DFT-PBEsol gives L12 TiAl3 in Pm-3m (remark: without LO-TO splitting) a highest-frequency Γ mode without LO–TO splitting of 353 cm-1.